Relaxed structures from a DFT study of Cl on O's site in ZrO2 (P21/c); at a 3-fold site of O

They can include metastable forms, forms that only their symmetry keeps from distorting, and reference structures, such as a clean host or a free molecule. Many lattices were held, and may come from another functional. Learned potentials proposed many of the starting structures, and made any amorphous part.

A supercell with the defect (1 Cl, 47 O and 24 Zr atoms, charge +1), relaxed in r2SCAN:
72
Lattice="-6.0151 5.2249 5.2704 -6.0151 -5.2249 5.2704 3.43 0 10.5114" pbc="T T T"
O -3.531 0.818 3.501
Zr -1.763 -0.201 3.722
Zr -4.68 -2.823 4.163
Zr -4.693 2.378 4.205
O -2.907 -1.797 4.408
O -1.107 1.248 5.168
O -5.785 -1.266 5.376
O -0.619 -1.298 5.356
O -5.752 3.967 5.381
O -4.008 -3.361 6.149
O -3.986 1.811 6.185
Zr -2.245 -2.337 6.371
Zr -2.195 2.845 6.385
Zr -5.15 0.201 6.815
Zr 0.041 0.221 6.79
O -3.36 -0.777 7.042
O -6.668 -3.915 7.797
O -6.807 1.301 7.791
O -1.531 1.366 7.802
O -6.239 -1.394 7.99
O -1.067 -1.296 8.008
O -6.224 3.826 8.001
O 0.801 0.871 8.696
O -4.346 -4.451 8.756
O -4.56 0.684 8.805
O -9.57 0.802 8.771
Zr -7.842 -0.307 9.005
Zr -2.67 -0.204 9.013
Zr 2.555 -0.188 8.963
Cl -3.585 3.116 9.147
Zr -5.544 -2.848 9.427
Zr -5.849 2.262 9.413
O -3.761 -1.824 9.648
O -8.932 -1.862 9.689
O -7.239 1.194 10.456
O -1.968 1.244 10.455
O -6.607 -1.3 10.622
O -1.477 -1.253 10.63
O -4.83 1.798 11.301
O 0.342 1.755 11.346
O -4.794 -3.463 11.352
Zr -3.049 -2.398 11.616
Zr -3.027 2.779 11.711
Zr -11.088 0.206 12.044
Zr -5.926 0.204 12.028
O -9.235 -0.647 12.138
Zr -0.818 0.201 12.058
O -4.195 -0.827 12.292
O 0.924 -0.843 12.305
O -4.219 4.353 12.26
O -2.396 -3.886 13.014
O -7.488 1.434 13.031
O -2.408 1.342 13.072
O -1.917 -1.353 13.269
O -7.005 -1.295 13.26
O -1.913 3.856 13.278
O -5.225 0.874 13.971
Zr -8.475 0.036 14.164
Zr -3.498 -0.225 14.271
Zr -6.411 -2.827 14.695
Zr -6.352 2.474 14.685
O -4.626 3.495 14.945
O -4.677 -1.754 14.956
O -2.826 -3.962 15.659
O -7.933 1.334 15.665
O -2.844 1.261 15.692
O -7.566 -1.228 15.906
O -5.654 1.772 16.617
Zr -3.913 -2.423 16.881
Zr -3.917 2.842 16.878
Zr -6.824 0.221 17.309
O -5.126 -0.892 17.585

A supercell with the defect (1 Cl, 47 O and 24 Zr atoms, charge +1), relaxed in HSE06:
72
Lattice="-6.0151 5.2249 5.2704 -6.0151 -5.2249 5.2704 3.43 0 10.5114" pbc="T T T"
O -3.512 0.847 3.471
Zr -1.765 -0.206 3.716
Zr -4.677 -2.826 4.157
Zr -4.686 2.376 4.206
O -2.927 -1.765 4.432
O -1.093 1.246 5.159
O -5.796 -1.267 5.385
O -0.63 -1.305 5.362
O -5.764 3.966 5.39
O -3.987 -3.393 6.113
O -3.966 1.783 6.159
Zr -2.248 -2.335 6.365
Zr -2.195 2.847 6.382
Zr -5.141 0.203 6.817
Zr 0.041 0.223 6.792
O -3.377 -0.812 7.071
O -6.657 -3.917 7.788
O -6.79 1.298 7.782
O -1.527 1.369 7.796
O -6.249 -1.392 7.999
O -1.077 -1.295 8.015
O -6.236 3.823 8.01
O -4.329 -4.413 8.724
O -9.551 0.829 8.739
O 0.808 0.892 8.673
O -4.539 0.712 8.779
Zr -7.844 -0.31 8.999
Zr -2.67 -0.208 9.014
Zr 2.547 -0.187 8.959
Cl -3.599 3.146 9.197
Zr -5.542 -2.85 9.433
Zr -5.846 2.252 9.41
O -8.949 -1.833 9.712
O -3.781 -1.792 9.682
O -7.228 1.19 10.444
O -1.958 1.249 10.449
O -6.618 -1.304 10.63
O -1.487 -1.255 10.639
O -4.781 -3.489 11.33
O 0.359 1.731 11.32
O -4.821 1.774 11.288
Zr -3.053 -2.395 11.615
Zr -3.027 2.78 11.721
Zr -11.087 0.214 12.041
Zr -5.919 0.204 12.033
Zr -0.812 0.204 12.058
O -9.254 -0.676 12.17
O -4.211 -0.854 12.322
O 0.911 -0.867 12.326
O -4.234 4.332 12.285
O -2.386 -3.89 13.003
O -7.479 1.431 13.02
O -2.395 1.338 13.065
O -1.927 -1.351 13.276
O -7.017 -1.29 13.267
O -1.928 3.856 13.289
O -5.211 0.895 13.952
Zr -8.473 0.042 14.149
Zr -3.499 -0.227 14.272
Zr -6.41 -2.827 14.698
Zr -6.347 2.471 14.688
O -4.691 -1.732 14.979
O -4.642 3.52 14.968
O -2.816 -3.958 15.646
O -7.923 1.337 15.651
O -2.83 1.264 15.684
O -7.57 -1.229 15.921
O -5.64 1.752 16.592
Zr -3.916 -2.418 16.878
Zr -3.917 2.845 16.874
Zr -6.819 0.223 17.306
O -5.139 -0.914 17.605

A supercell with the defect (1 Cl, 47 O and 24 Zr atoms, charge +1), relaxed in PBEsol:
72
Lattice="-6.0151 5.2249 5.2704 -6.0151 -5.2249 5.2704 3.43 0 10.5114" pbc="T T T"
O -3.52 0.832 3.487
Zr -1.762 -0.207 3.72
Zr -4.682 -2.832 4.161
Zr -4.694 2.371 4.206
O -2.919 -1.782 4.419
O -1.103 1.247 5.165
O -5.788 -1.267 5.378
O -0.621 -1.299 5.356
O -5.755 3.967 5.383
O -3.994 -3.379 6.13
O -3.975 1.797 6.172
Zr -2.242 -2.331 6.367
Zr -2.191 2.853 6.386
Zr -5.151 0.208 6.813
Zr 0.04 0.226 6.79
O -3.372 -0.794 7.055
O -6.664 -3.914 7.795
O -6.805 1.299 7.784
O -1.531 1.366 7.8
O -6.241 -1.393 7.993
O -1.071 -1.298 8.007
O -6.224 3.825 8.003
O -4.338 -4.435 8.745
O 0.806 0.878 8.687
O -4.549 0.702 8.79
O -9.556 0.816 8.754
Zr -7.836 -0.313 9.002
Zr -2.667 -0.21 9.011
Zr 2.556 -0.195 8.962
Cl -3.589 3.124 9.174
Zr -5.547 -2.854 9.43
Zr -5.85 2.256 9.409
O -8.943 -1.846 9.703
O -3.775 -1.807 9.665
O -7.239 1.191 10.453
O -1.965 1.246 10.453
O -6.61 -1.301 10.624
O -1.48 -1.252 10.63
O -4.786 -3.474 11.344
O 0.35 1.745 11.335
O -4.823 1.788 11.292
Zr -3.048 -2.39 11.615
Zr -3.023 2.785 11.712
Zr -11.092 0.214 12.045
Zr -5.926 0.211 12.03
Zr -0.818 0.207 12.058
O -9.249 -0.664 12.162
O 0.917 -0.853 12.315
O -4.206 -0.839 12.308
O -4.228 4.342 12.275
O -2.394 -3.887 13.012
O -7.484 1.432 13.026
O -2.404 1.34 13.07
O -1.919 -1.353 13.269
O -7.008 -1.297 13.262
O -1.914 3.855 13.281
O -5.218 0.882 13.963
Zr -8.471 0.032 14.162
Zr -3.496 -0.233 14.27
Zr -6.413 -2.834 14.694
Zr -6.352 2.467 14.684
O -4.685 -1.746 14.966
O -4.635 3.506 14.956
O -2.824 -3.962 15.657
O -7.93 1.338 15.663
O -2.841 1.261 15.689
O -7.568 -1.224 15.909
O -5.645 1.764 16.605
Zr -3.913 -2.415 16.879
Zr -3.914 2.849 16.877
Zr -6.824 0.229 17.309
O -5.134 -0.903 17.593

A supercell with the defect (1 Cl, 47 O and 24 Zr atoms, charge +1), relaxed in RPBE:
72
Lattice="-6.0151 5.2249 5.2704 -6.0151 -5.2249 5.2704 3.43 0 10.5114" pbc="T T T"
O -3.547 0.792 3.525
Zr -1.762 -0.201 3.723
Zr -4.683 -2.826 4.164
Zr -4.696 2.375 4.203
O -2.893 -1.821 4.387
O -1.116 1.247 5.172
O -5.775 -1.262 5.373
O -0.608 -1.292 5.353
O -5.742 3.969 5.375
O -4.022 -3.341 6.177
O -3.997 1.829 6.2
Zr -2.246 -2.333 6.373
Zr -2.193 2.843 6.384
Zr -5.153 0.205 6.816
Zr 0.043 0.222 6.788
O -3.348 -0.75 7.019
O -6.675 -3.911 7.803
O -6.82 1.304 7.794
O -1.537 1.363 7.804
O -6.228 -1.395 7.987
O -1.058 -1.3 8.002
O -6.212 3.827 7.996
O 0.789 0.845 8.722
O -4.362 -4.486 8.786
O -4.571 0.668 8.828
O -9.584 0.781 8.794
Zr -7.84 -0.308 9.007
Zr -2.67 -0.204 9.012
Zr 2.559 -0.191 8.964
Cl -3.58 3.097 9.126
Zr -5.542 -2.85 9.426
Zr -5.853 2.265 9.416
O -3.745 -1.85 9.62
O -8.918 -1.886 9.664
O -7.25 1.193 10.462
O -1.979 1.241 10.459
O -6.596 -1.297 10.617
O -1.467 -1.249 10.624
O -4.839 1.819 11.319
O -4.808 -3.437 11.377
O 0.324 1.783 11.374
Zr -3.047 -2.395 11.617
Zr -3.026 2.785 11.705
Zr -11.087 0.202 12.048
Zr -5.928 0.206 12.028
O -9.226 -0.633 12.117
Zr -0.821 0.204 12.059
O -4.202 4.377 12.234
O -4.18 -0.803 12.267
O 0.94 -0.815 12.279
O -2.407 -3.881 13.022
O -7.498 1.436 13.036
O -2.42 1.347 13.078
O -1.906 -1.356 13.264
O -6.996 -1.304 13.254
O -1.898 3.854 13.27
O -5.243 0.848 13.997
Zr -8.477 0.026 14.169
Zr -3.497 -0.227 14.272
Zr -6.411 -2.83 14.694
Zr -6.356 2.471 14.686
O -4.661 -1.78 14.931
O -4.61 3.467 14.918
O -2.836 -3.966 15.667
O -7.945 1.329 15.675
O -2.857 1.258 15.697
O -7.561 -1.225 15.895
O -5.671 1.799 16.643
Zr -3.909 -2.422 16.883
Zr -3.916 2.845 16.878
Zr -6.826 0.223 17.31
O -5.11 -0.866 17.559
